Relaxed structures from a DFT study of F on C's site at the Si core of the Frank partial of vacancy type in SiC (P63mc)

They can include metastable forms and reference structures, such as a clean host or a free molecule. Learned potentials proposed many of the starting structures, and made any amorphous part.

The defect in the dipole's cell (C359FSi360, charge +1), relaxed in r2SCAN:
720
Lattice="15.9459 -19.0004 0.0069 16.0182 19.0004 0.1043 0 0 12.3107" pbc="T T T"
C 14.189 -6.494 0.048
C 19.47 -6.551 0.06
Si 15.973 -5.934 0.061
C 16.017 -4.063 0.092
C 21.221 -4.015 0.068
C 10.705 -3.712 0.066
Si 17.776 -3.442 0.09
Si 12.542 -3.338 0.097
C 17.848 -1.569 0.12
Si 16.11 -0.936 0.14
Si 21.271 -0.94 0.083
C 8.99 2.869 0.118
C 19.483 3.416 0.146
Si 21.24 3.976 0.139
Si 16.021 4.061 0.142
C 10.69 5.612 0.114
Si 7.123 5.753 0.066
C 21.276 5.835 0.116
C 16.007 5.934 0.119
Si 12.457 6.382 0.116
Si 17.766 6.573 0.113
C 7.131 7.663 0.062
C 12.468 8.263 0.096
C 17.768 8.464 0.093
Si 10.66 8.693 0.085
Si 15.991 9.081 0.092
C 10.663 10.579 0.064
C 12.684 -1.512 0.176
Si 10.975 -0.868 0.228
C 16.103 0.93 0.167
C 21.239 0.896 0.243
Si 19.501 1.548 0.189
Si 14.372 1.553 0.192
C 14.285 3.413 0.154
Si 10.732 3.752 0.15
C 11.04 0.92 0.287
Si 9.22 1.027 0.395
Si 6.363 0.23 1.227
C 7.998 -3.322 1.411
Si 4.465 -2.307 1.426
Si 23.985 -0.927 1.391
C 4.503 -0.357 1.354
Si 0.822 0.328 1.443
C 16.804 -16.748 1.485
C 18.629 -14.196 1.525
C 13.252 -14.03 1.518
Si 15.049 -13.48 1.524
Si 20.416 -13.513 1.55
C 15.048 -11.568 1.547
C 9.73 -11.122 1.53
Si 13.287 -10.83 1.542
C 7.945 -8.399 1.51
Si 11.512 -8.155 1.544
C 6.165 -5.68 1.484
Si 7.97 -5.229 1.468
C 2.636 -2.902 1.455
Si 25.457 -2.83 1.548
C 6.356 2.288 1.483
Si 2.683 2.883 1.478
C 20.406 -11.582 1.573
Si 18.612 -10.993 1.562
C 18.598 -9.094 1.578
C 13.264 -8.939 1.557
C 23.926 -8.733 1.595
Si 16.827 -8.458 1.575
Si 22.121 -8.291 1.588
C 16.836 -6.57 1.597
C 22.121 -6.415 1.595
C 11.515 -6.273 1.559
Si 18.6 -5.94 1.602
Si 13.333 -5.836 1.589
Si 23.868 -5.669 1.585
C 18.628 -4.068 1.625
C 13.389 -3.987 1.631
C 23.844 -3.825 1.57
Si 15.171 -3.42 1.638
Si 20.372 -3.413 1.616
Si 9.815 -3.013 1.608
C 29.126 -2.925 1.58
C 20.451 -1.554 1.644
C 30.933 -0.3 1.568
Si 27.504 0.592 1.611
C 27.426 2.526 1.608
Si 29.24 3.054 1.604
Si 8.041 3.313 1.632
Si 23.884 3.744 1.628
C 8.034 5.226 1.617
C 23.935 5.601 1.619
Si 25.755 5.977 1.623
Si 9.779 6.106 1.644
Si 20.411 6.504 1.646
C 9.798 7.993 1.626
Si 7.984 8.385 1.603
C 15.122 8.429 1.635
C 20.418 8.385 1.628
Si 23.996 8.711 1.622
Si 13.328 8.951 1.631
Si 18.655 9.076 1.629
C 13.318 10.854 1.609
C 18.644 10.974 1.612
Si 11.51 11.317 1.6
Si 22.204 11.409 1.61
Si 16.861 11.634 1.609
C 11.496 13.242 1.585
C 16.846 13.557 1.591
Si 13.226 14.095 1.587
Si 18.645 14.172 1.584
Si 14.995 16.758 1.571
C 15.265 -1.555 1.682
Si 13.539 -0.915 1.713
Si 18.694 -0.942 1.664
C 13.56 0.928 1.745
C 18.648 0.922 1.705
Si 16.923 1.564 1.704
C 11.675 3.326 1.701
C 22.096 3.317 1.685
C 16.882 3.441 1.683
Si 13.404 3.995 1.69
Si 18.626 4.059 1.677
C 13.37 5.848 1.66
C 18.637 5.932 1.654
Si 15.122 6.542 1.655
C 9.947 -1.179 1.797
F 25.892 0.402 1.838
Si 11.821 1.51 1.801
Si 22.103 1.476 1.819
C 8.763 -0.069 2.046
C 7.285 -0.562 2.615
Si 7.183 -2.513 2.905
Si 3.583 0.308 2.928
C 14.08 -16.682 3.035
Si 15.906 -16.087 3.033
Si 8.846 -7.857 3.048
C 8.83 -5.958 3.025
Si 5.316 -4.951 3.015
C 5.349 -3.006 2.976
C 1.74 -0.322 2.972
C 3.6 2.24 3.008
Si 5.415 2.912 3.031
C 15.929 -14.166 3.058
Si 17.727 -13.55 3.069
Si 12.391 -13.301 3.061
C 17.723 -11.633 3.095
C 12.386 -11.392 3.079
Si 15.947 -10.968 3.091
Si 21.268 -10.877 3.118
Si 10.639 -10.579 3.069
C 15.935 -9.075 3.109
C 21.254 -8.986 3.122
C 10.599 -8.689 3.076
Si 14.176 -8.371 3.103
Si 19.473 -8.43 3.12
Si 24.797 -8.019 3.131
C 14.19 -6.493 3.126
C 19.479 -6.541 3.137
C 24.797 -6.138 3.121
Si 15.974 -5.933 3.14
Si 21.233 -5.856 3.137
Si 10.657 -5.577 3.097
Si 26.511 -5.221 3.113
C 21.246 -3.985 3.149
C 10.704 -3.712 3.143
Si 22.978 -3.281 3.108
C 26.472 -3.246 3.091
Si 28.194 -2.318 3.116
C 23.115 -1.364 3.084
C 28.204 -0.25 3.131
Si 30.056 0.365 3.134
C 5.391 4.877 3.081
Si 7.123 5.754 3.143
C 7.131 7.664 3.139
C 10.661 10.582 3.138
Si 14.177 11.559 3.145
Si 19.541 11.584 3.147
C 14.153 13.501 3.128
C 19.531 13.504 3.127
Si 15.937 14.189 3.127
C 15.917 16.119 3.112
Si 17.743 16.752 3.098
C 16.02 -4.062 3.171
Si 17.78 -3.441 3.172
Si 12.542 -3.338 3.175
C 17.855 -1.566 3.207
Si 16.115 -0.935 3.223
Si 21.297 -0.921 3.195
Si 19.468 1.552 3.244
C 8.99 2.869 3.196
C 24.714 3.09 3.18
Si 26.563 3.306 3.16
C 14.287 3.413 3.234
C 19.477 3.421 3.216
Si 10.731 3.752 3.228
Si 21.235 3.984 3.213
Si 16.023 4.06 3.222
C 26.612 5.228 3.158
C 10.689 5.613 3.191
C 21.275 5.84 3.182
C 16.007 5.934 3.198
Si 23.076 6.314 3.159
Si 12.456 6.384 3.194
Si 17.767 6.573 3.191
C 23.079 8.188 3.159
C 12.467 8.265 3.173
C 17.768 8.464 3.171
Si 10.659 8.695 3.162
Si 21.323 8.95 3.163
Si 15.991 9.082 3.17
C 21.306 10.84 3.151
C 15.976 10.985 3.151
C 12.683 -1.512 3.254
Si 10.974 -0.868 3.307
C 16.112 0.931 3.255
C 21.174 0.903 3.287
Si 14.376 1.553 3.275
C 11.039 0.92 3.365
Si 24.172 1.369 3.444
Si 9.22 1.027 3.473
Si 6.363 0.23 4.306
C 4.503 -0.357 4.433
Si 7.97 -5.229 4.546
C 7.998 -3.322 4.489
C 2.636 -2.902 4.534
Si 4.465 -2.307 4.505
Si 0.827 0.327 4.53
C 16.806 -16.749 4.566
C 18.629 -14.196 4.604
C 13.244 -14.04 4.595
Si 15.045 -13.485 4.602
Si 20.416 -13.513 4.627
C 15.046 -11.57 4.625
C 20.406 -11.582 4.649
C 9.735 -11.109 4.607
Si 18.613 -10.992 4.639
Si 13.288 -10.827 4.621
C 13.264 -8.937 4.636
C 7.945 -8.396 4.588
Si 11.511 -8.154 4.622
C 11.515 -6.272 4.637
C 6.165 -5.68 4.561
C 23.837 -3.862 4.649
Si 24.214 -1.098 4.622
C 25.341 0.433 4.586
Si 27.263 0.535 4.63
C 6.356 2.288 4.561
Si 2.683 2.883 4.558
C 11.491 13.248 4.649
C 18.599 -9.092 4.654
C 23.926 -8.732 4.669
Si 16.829 -8.457 4.653
Si 22.118 -8.296 4.665
C 16.84 -6.568 4.675
C 22.116 -6.425 4.672
Si 18.604 -5.937 4.68
Si 13.333 -5.836 4.667
Si 23.86 -5.691 4.661
C 18.638 -4.064 4.703
C 13.39 -3.987 4.709
Si 15.171 -3.42 4.716
Si 20.384 -3.405 4.7
Si 9.815 -3.013 4.686
Si 25.494 -2.954 4.656
C 29.123 -2.927 4.659
C 20.47 -1.545 4.739
Si 18.71 -0.939 4.75
C 30.948 -0.303 4.662
C 27.393 2.515 4.685
Si 29.218 3.031 4.682
Si 8.041 3.314 4.71
Si 23.87 3.821 4.715
C 8.033 5.226 4.694
C 23.936 5.65 4.705
C 13.37 5.848 4.737
C 18.64 5.931 4.733
Si 25.761 5.997 4.697
Si 9.779 6.106 4.722
Si 15.122 6.542 4.733
Si 20.414 6.504 4.724
C 9.799 7.993 4.703
Si 7.984 8.385 4.679
C 15.121 8.429 4.712
C 20.42 8.385 4.705
Si 23.996 8.715 4.699
Si 13.327 8.952 4.708
Si 18.656 9.076 4.706
C 13.317 10.855 4.686
C 18.644 10.974 4.689
Si 11.508 11.319 4.671
Si 22.203 11.41 4.687
Si 16.861 11.634 4.686
C 16.846 13.556 4.669
Si 13.225 14.096 4.662
Si 18.644 14.172 4.663
Si 14.995 16.756 4.652
C 15.264 -1.555 4.76
Si 13.538 -0.915 4.791
C 13.559 0.927 4.824
C 18.681 0.928 4.8
Si 22.126 1.524 4.783
Si 16.942 1.564 4.794
C 11.676 3.326 4.779
C 16.888 3.44 4.763
C 22.083 3.372 4.753
Si 13.404 3.995 4.768
Si 18.632 4.058 4.756
C 9.946 -1.18 4.874
Si 11.821 1.51 4.879
C 8.762 -0.069 5.123
C 7.285 -0.562 5.693
Si 7.183 -2.513 5.983
Si 3.583 0.306 6.008
C 14.062 -16.692 6.111
Si 15.895 -16.095 6.11
C 15.924 -14.172 6.136
Si 17.724 -13.553 6.146
Si 12.39 -13.305 6.138
Si 10.639 -10.576 6.149
Si 8.846 -7.857 6.127
C 8.83 -5.958 6.103
Si 5.315 -4.951 6.093
C 5.349 -3.006 6.054
C 1.741 -0.324 6.055
Si 24.638 1.242 6.097
C 3.599 2.239 6.087
Si 5.415 2.911 6.109
C 17.722 -11.635 6.172
C 12.384 -11.394 6.156
Si 15.946 -10.97 6.169
Si 21.268 -10.879 6.196
C 15.935 -9.075 6.186
C 21.253 -8.99 6.199
C 10.599 -8.687 6.156
Si 14.176 -8.37 6.181
Si 19.473 -8.432 6.198
Si 24.798 -8.029 6.208
C 14.19 -6.493 6.204
C 19.478 -6.544 6.216
C 24.798 -6.153 6.197
Si 15.975 -5.932 6.217
Si 21.232 -5.864 6.216
Si 10.657 -5.577 6.176
Si 26.521 -5.253 6.202
C 16.021 -4.062 6.248
C 21.249 -3.996 6.229
C 10.704 -3.712 6.221
Si 17.781 -3.44 6.247
Si 22.986 -3.315 6.199
C 26.493 -3.316 6.194
Si 28.174 -2.331 6.195
C 23.153 -1.411 6.178
C 28.103 -0.271 6.175
Si 30 0.356 6.191
C 24.69 3.07 6.236
Si 26.567 3.317 6.231
C 5.391 4.876 6.159
C 26.602 5.233 6.236
Si 7.123 5.754 6.221
Si 23.073 6.331 6.248
C 7.131 7.663 6.216
C 23.079 8.2 6.241
C 17.769 8.464 6.249
Si 10.661 8.693 6.239
Si 21.322 8.953 6.242
Si 15.992 9.082 6.247
C 10.664 10.579 6.214
C 21.305 10.842 6.228
C 15.976 10.985 6.228
Si 14.176 11.558 6.223
Si 19.54 11.585 6.225
C 14.15 13.5 6.205
C 19.531 13.504 6.205
Si 15.935 14.188 6.205
C 15.914 16.117 6.192
Si 17.741 16.75 6.177
Si 12.541 -3.339 6.252
C 17.855 -1.566 6.281
C 12.681 -1.513 6.331
Si 16.116 -0.936 6.299
Si 21.355 -0.913 6.268
C 16.113 0.929 6.33
Si 19.551 1.555 6.331
C 8.99 2.869 6.274
C 14.288 3.413 6.31
C 19.49 3.422 6.297
Si 10.732 3.752 6.306
Si 21.242 3.99 6.298
Si 16.025 4.06 6.299
C 10.69 5.613 6.268
C 21.277 5.847 6.268
C 16.008 5.934 6.274
Si 12.457 6.383 6.271
Si 17.768 6.573 6.269
C 12.468 8.263 6.251
Si 10.973 -0.868 6.384
C 11.038 0.92 6.443
C 21.328 0.924 6.365
Si 14.378 1.553 6.352
Si 9.219 1.027 6.551
Si 6.363 0.23 7.383
C 4.503 -0.358 7.511
C 16.797 -16.753 7.642
C 6.165 -5.68 7.639
Si 7.97 -5.229 7.624
C 7.998 -3.323 7.566
C 2.635 -2.904 7.612
Si 4.464 -2.307 7.583
Si 0.809 0.324 7.602
C 25.318 0.421 7.631
C 6.356 2.288 7.638
Si 2.678 2.88 7.635
C 18.626 -14.199 7.681
C 13.24 -14.044 7.672
Si 15.041 -13.489 7.679
Si 20.414 -13.515 7.705
C 15.044 -11.573 7.702
C 20.405 -11.584 7.727
C 9.733 -11.11 7.685
Si 18.611 -10.995 7.717
Si 13.287 -10.829 7.699
C 18.598 -9.095 7.732
C 13.264 -8.938 7.713
C 23.926 -8.739 7.747
Si 16.828 -8.458 7.73
C 7.945 -8.396 7.668
Si 22.118 -8.303 7.743
Si 11.511 -8.155 7.701
C 11.514 -6.273 7.715
Si 13.333 -5.837 7.745
Si 23.863 -5.712 7.742
C 23.84 -3.892 7.735
Si 25.495 -2.979 7.739
C 29.116 -2.931 7.738
Si 24.221 -1.119 7.704
C 30.912 -0.307 7.728
Si 27.238 0.514 7.708
C 11.496 13.226 7.737
C 16.845 13.556 7.747
Si 13.222 14.091 7.742
Si 18.644 14.171 7.741
Si 14.984 16.754 7.729
C 16.839 -6.569 7.752
C 22.115 -6.434 7.751
Si 18.603 -5.938 7.758
C 18.637 -4.064 7.779
C 13.389 -3.987 7.786
Si 15.17 -3.421 7.791
Si 20.384 -3.404 7.771
Si 9.814 -3.013 7.764
C 15.261 -1.556 7.833
C 20.477 -1.54 7.795
Si 18.715 -0.939 7.816
C 27.381 2.509 7.758
Si 29.206 3.024 7.758
Si 8.041 3.313 7.787
C 16.89 3.44 7.838
C 22.089 3.353 7.841
Si 23.873 3.791 7.789
Si 13.405 3.995 7.845
Si 18.633 4.056 7.833
C 8.033 5.226 7.772
C 23.936 5.633 7.775
C 13.371 5.847 7.814
C 18.64 5.931 7.81
Si 25.756 5.995 7.781
Si 9.779 6.106 7.799
Si 15.123 6.541 7.81
Si 20.413 6.508 7.803
C 9.8 7.992 7.781
Si 7.985 8.381 7.757
C 15.124 8.427 7.79
C 20.419 8.388 7.784
Si 23.996 8.716 7.781
Si 13.33 8.948 7.786
Si 18.656 9.077 7.784
C 13.32 10.849 7.764
C 18.643 10.975 7.767
Si 11.512 11.307 7.753
Si 22.203 11.41 7.766
Si 16.86 11.634 7.764
Si 13.536 -0.915 7.866
C 13.559 0.927 7.9
C 18.698 0.927 7.858
Si 16.953 1.563 7.858
C 11.676 3.326 7.856
C 9.945 -1.18 7.952
Si 11.821 1.51 7.956
Si 22.179 1.509 7.979
C 8.762 -0.069 8.201
C 7.285 -0.562 8.77
C 5.349 -3.007 9.131
Si 7.183 -2.514 9.061
C 1.734 -0.325 9.127
Si 3.58 0.306 9.083
Si 24.49 1.249 9.082
C 14.053 -16.696 9.187
Si 15.889 -16.098 9.186
C 15.92 -14.174 9.214
Si 17.721 -13.555 9.224
Si 12.386 -13.307 9.216
C 17.72 -11.637 9.25
C 12.384 -11.395 9.234
Si 15.945 -10.972 9.246
Si 10.638 -10.581 9.228
C 10.598 -8.69 9.234
Si 8.846 -7.857 9.206
C 8.83 -5.958 9.182
Si 5.315 -4.951 9.171
C 23.129 -1.429 9.236
C 3.598 2.238 9.163
Si 5.414 2.911 9.186
C 5.39 4.876 9.237
Si 21.268 -10.882 9.274
C 15.934 -9.077 9.263
C 21.252 -8.994 9.277
Si 14.175 -8.372 9.259
Si 19.472 -8.435 9.276
Si 24.801 -8.038 9.288
C 14.189 -6.494 9.281
C 19.475 -6.547 9.293
C 24.802 -6.168 9.279
Si 15.973 -5.934 9.294
Si 21.228 -5.869 9.292
Si 10.657 -5.577 9.254
Si 26.521 -5.263 9.284
C 16.018 -4.063 9.324
C 21.239 -4.001 9.304
C 10.704 -3.712 9.299
Si 17.777 -3.441 9.321
Si 12.541 -3.339 9.329
Si 22.977 -3.329 9.27
C 26.492 -3.33 9.277
Si 28.166 -2.335 9.275
C 17.848 -1.566 9.346
Si 21.329 -0.925 9.342
C 28.079 -0.277 9.264
Si 29.982 0.354 9.267
C 24.701 3.069 9.302
Si 26.551 3.311 9.305
C 26.605 5.23 9.313
C 10.69 5.612 9.346
Si 7.123 5.753 9.299
C 21.275 5.846 9.344
Si 23.076 6.312 9.324
Si 12.457 6.381 9.349
Si 17.768 6.572 9.346
C 7.131 7.662 9.295
C 23.08 8.188 9.319
C 12.47 8.261 9.328
C 17.769 8.463 9.327
Si 10.663 8.69 9.318
Si 21.323 8.949 9.321
Si 15.992 9.081 9.325
C 10.666 10.573 9.296
C 21.306 10.839 9.307
C 15.976 10.984 9.306
Si 14.176 11.557 9.301
Si 19.541 11.583 9.303
C 14.149 13.499 9.285
C 19.531 13.503 9.283
Si 15.934 14.187 9.283
C 15.911 16.117 9.268
Si 17.738 16.749 9.253
C 12.682 -1.513 9.408
Si 16.112 -0.936 9.369
C 16.119 0.931 9.4
Si 19.517 1.55 9.411
Si 14.381 1.553 9.425
C 8.989 2.869 9.351
C 14.289 3.413 9.387
C 19.483 3.42 9.375
Si 10.731 3.752 9.383
Si 21.237 3.99 9.371
Si 16.025 4.059 9.376
C 16.009 5.933 9.352
Si 10.973 -0.869 9.461
C 11.038 0.92 9.52
C 21.248 0.906 9.461
Si 9.219 1.027 9.628
Si 6.362 0.23 10.46
C 7.998 -3.322 10.644
C 4.502 -0.358 10.587
C 16.799 -16.752 10.717
C 7.945 -8.4 10.745
C 6.166 -5.681 10.717
Si 7.97 -5.229 10.702
C 2.635 -2.903 10.688
Si 4.464 -2.307 10.659
Si 24.183 -1.146 10.749
Si 0.813 0.326 10.676
C 25.252 0.41 10.662
C 6.356 2.288 10.716
Si 2.68 2.881 10.711
C 18.627 -14.198 10.758
C 13.236 -14.049 10.75
Si 15.038 -13.491 10.757
Si 20.415 -13.514 10.783
C 15.043 -11.575 10.781
C 20.406 -11.584 10.806
C 9.731 -11.121 10.764
Si 18.611 -10.995 10.794
Si 13.285 -10.832 10.777
C 18.597 -9.097 10.809
C 13.263 -8.94 10.792
C 23.927 -8.737 10.829
Si 16.827 -8.46 10.807
Si 22.117 -8.305 10.82
Si 11.511 -8.156 10.778
C 16.835 -6.571 10.829
C 22.112 -6.438 10.828
C 11.514 -6.274 10.793
Si 18.599 -5.942 10.834
Si 13.333 -5.837 10.822
Si 23.862 -5.72 10.816
C 23.834 -3.906 10.806
Si 20.368 -3.415 10.845
Si 9.815 -3.013 10.841
Si 25.484 -2.984 10.811
C 29.117 -2.927 10.817
C 30.917 -0.306 10.798
Si 27.187 0.527 10.785
C 27.37 2.498 10.832
Si 29.199 3.019 10.834
Si 7.985 8.382 10.836
C 13.319 10.851 10.843
C 18.644 10.973 10.845
Si 11.51 11.311 10.836
Si 22.204 11.409 10.843
Si 16.861 11.633 10.842
C 11.493 13.234 10.825
C 16.846 13.556 10.824
Si 13.222 14.093 10.822
Si 18.644 14.171 10.818
Si 14.986 16.754 10.805
C 18.625 -4.07 10.854
C 13.389 -3.987 10.863
Si 15.17 -3.421 10.869
C 15.263 -1.555 10.91
C 20.432 -1.554 10.857
Si 13.538 -0.915 10.943
Si 18.689 -0.941 10.887
C 18.677 0.926 10.945
Si 16.94 1.564 10.941
Si 8.041 3.313 10.865
C 11.675 3.326 10.933
C 16.887 3.44 10.918
C 22.074 3.354 10.911
Si 23.873 3.754 10.862
Si 13.404 3.995 10.922
Si 18.632 4.055 10.912
C 8.033 5.225 10.85
C 23.936 5.607 10.859
C 13.37 5.847 10.892
C 18.639 5.929 10.889
Si 25.755 5.978 10.859
Si 9.779 6.105 10.877
Si 15.123 6.541 10.887
Si 20.414 6.501 10.882
C 9.8 7.991 10.859
C 15.123 8.428 10.867
C 20.419 8.383 10.863
Si 23.996 8.71 10.858
Si 13.329 8.949 10.864
Si 18.656 9.075 10.862
C 9.946 -1.18 11.03
C 13.559 0.928 10.974
Si 11.821 1.51 11.032
Si 22.095 1.508 11.026
C 8.762 -0.069 11.279
C 7.285 -0.562 11.848
Si 24.24 1.177 12.039
Si 7.183 -2.513 12.138
Si 5.316 -4.951 12.248
C 5.349 -3.006 12.208
C 23.021 -1.491 12.239
C 1.738 -0.324 12.202
Si 3.582 0.307 12.16
C 3.599 2.24 12.24
C 14.067 -16.686 12.263
Si 15.9 -16.092 12.262
C 15.925 -14.17 12.291
Si 17.725 -13.552 12.301
Si 12.379 -13.316 12.293
C 17.722 -11.635 12.327
C 12.379 -11.402 12.312
Si 15.946 -10.969 12.322
Si 10.635 -10.584 12.305
C 15.935 -9.076 12.34
C 10.598 -8.692 12.311
Si 14.176 -8.372 12.336
Si 8.846 -7.858 12.282
C 8.83 -5.958 12.259
Si 10.657 -5.577 12.331
Si 22.949 -3.344 12.33
C 28.097 -0.255 12.342
Si 30.017 0.366 12.336
Si 5.415 2.911 12.263
C 5.391 4.876 12.314
C 15.915 16.119 12.343
Si 17.741 16.751 12.33
Si 21.268 -10.879 12.353
C 21.253 -8.989 12.358
Si 19.47 -8.436 12.353
Si 24.798 -8.026 12.371
C 24.798 -6.149 12.364
Si 21.221 -5.874 12.368
Si 26.515 -5.239 12.369
C 26.481 -3.289 12.359
Si 28.173 -2.329 12.355
C 24.687 2.97 12.402
Si 26.54 3.267 12.381
C 26.594 5.199 12.395
Si 23.078 6.305 12.4
C 23.079 8.183 12.395
Si 21.324 8.948 12.398
C 21.306 10.839 12.384
C 15.976 10.984 12.384
Si 14.177 11.558 12.378
Si 19.541 11.583 12.381
C 14.152 13.5 12.362
C 19.532 13.503 12.36
Si 15.936 14.188 12.36
